Calculated properties

Eu2HfO5 (Imm2, no. 44) by r2SCAN => magnetic moment 1.5 μB per atom
ordered Rb0.5Li0.5F (I-42d, no. 122) by r²SCAN+rVV10 => magnetic moment 0.0 μB per atom
Li7Sn3Te3I7 (P4/mmm, no. 123) by r²SCAN+rVV10 => magnetic moment 0.0 μB per atom
gadolinium diboride (GdB2) (P6/mmm, no. 191) by r2SCAN => magnetic moment 2.5 μB per atom
HgCl (P21/c) by r²SCAN+rVV10 => magnetic moment 0.0 μB per atom
orthorhombic lithium gallium sulfide by r²SCAN+rVV10 => magnetic moment 0.0 μB per atom
TlIn3Se4 (P4/nbm, no. 125) by PBEsol => magnetic moment 0.0 μB per atom
KPdCrF6 (R3, no. 146) by r²SCAN+U => magnetic moment 0.0 μB per atom
TlAl5Cr2O12 (R-3, no. 148) by r²SCAN+rVV10 => magnetic moment 0.0 μB per atom
CsZnMoF6 (Imma, no. 74) by r²SCAN+U (remark: the magnetic order is undecided) => magnetic moment 0.3 μB per atom
Cs2LaInF6 (Fm-3m) by PBE => magnetic moment 0.0 μB per atom
Ho2Hg (Pnma, no. 62) by r2SCAN (remark: 4f moments left out) => magnetic moment 0.0 μB per atom
U3BC3 (Cmcm, no. 63) by r2SCAN => magnetic moment 0.0 μB per atom
YbIr4B (P6/mmm, no. 191) by r2SCAN => magnetic moment 0.0 μB per atom
KLiGeF6 (R3, no. 146) by HSEsol => magnetic moment 0.0 μB per atom
KLi2AlF6 (P6_322, no. 182) by r2SCAN => magnetic moment 0.0 μB per atom
Li2AuAl (F-43m, no. 216) by r2SCAN => magnetic moment 0.0 μB per atom
Na6BiAs (P-6m2) by HSE06 => magnetic moment 0.0 μB per atom
Sr3VN3 (P63/m) by PBEsol => magnetic moment 0.0 μB per atom
double perovskite Ca2CrWO6 by r2SCAN => magnetic moment 0.2 μB per atom
BaHgO2 (P-6m2, no. 187) by r2SCAN => magnetic moment 0.0 μB per atom
Ag5Ba2LaS6 (C2/m, no. 12) by PBE => magnetic moment 0.0 μB per atom
ScZrGa2 (I41md) by PBE => magnetic moment 0.0 μB per atom
MoTeO6 (R-3, no. 148) by r2SCAN => magnetic moment 0.0 μB per atom
CrMn2FeP4 (Cc) by r2SCAN => magnetic moment 0.8 μB per atom
C15 HfW2 (Fd-3m) by r²SCAN+rVV10 => magnetic moment 0.0 μB per atom
TaFe3B2 (P6/mmm, no. 191) by PBE => magnetic moment 0.1 μB per atom
Si3I4Cl4 (C2, no. 5) by rev-vdW-DF2 => magnetic moment 0.0 μB per atom
tungsten diselenide (WSe2) (P6_3/mmc, no. 194) by PBE => magnetic moment 0.0 μB per atom
Zn2B2O5 (Imm2, no. 44) by r2SCAN => magnetic moment 0.0 μB per atom
CuBeS2 (P3m1) by r²SCAN+rVV10 => magnetic moment 0.0 μB per atom
Cu2CoCl4 (I-42m, no. 121) by r²SCAN+U => magnetic moment 0.0 μB per atom